At the r2SCAN+SOC level, monoclinic Ga₃AsTe₂Se [Cm, monoclinic] (remark: The undoped crystal's own electrons and holes change the coefficient by 10 μV/K or more up to 10¹⁸ per cm³ at 900 K, and the second set's often at heavier doping and lower temperature too. Those values hang on the gap, and on giving electrons and holes the same relaxation time. r2SCAN usually makes a gap too narrow. HSE06 gives these bands a gap of 1.31 eV) shows a n_i(600 K) of 4.4e+15 cm⁻³ and a n_i(900 K) of 2e+17 cm⁻³. At the DFT-r2SCAN level, cubic Zn₂Ag₂F₇ [Fd3̄m, cubic] shows a magnetisation μ_0M of 0.084 T and a degree of spin polarisation at the Fermi energy of -100 %. At the DFT-r2SCAN level, trigonal Ba₃O₂S [P3̄m1, trigonal] shows a position of the strongest infrared absorption band of 104 1/cm, an integrated intensity of the strongest infrared absorption band of 2356 km/mol, a total infrared absorption intensity of 3860 km/mol and a highest LO frequency of the IR-active modes of 363 1/cm. At the r2SCAN+SOC level, rhombohedral ZrIn₃Y₃Se₈ [R3̄m, rhombohedral] (remark: The undoped crystal's own electrons and holes change the coefficient by 10 μV/K or more up to 10¹⁸ per cm³ at 300 K, up to 10¹⁹ at 600 K and up to 10¹⁹ at 900 K, and the second set's often at heavier doping and lower temperature too. Those values hang on the gap, and on giving electrons and holes the same relaxation time. r2SCAN usually makes a gap too narrow. HSE06 gives these bands a gap of 0.48 eV) shows an undoped Seebeck coefficient α at 300 K (scattering rate ∝ DOS) of 375 μV K⁻¹, an undoped Seebeck coefficient α at 600 K (scattering rate ∝ DOS) of 219 μV K⁻¹ and an undoped Seebeck coefficient α at 900 K (scattering rate ∝ DOS) of 169 μV K⁻¹.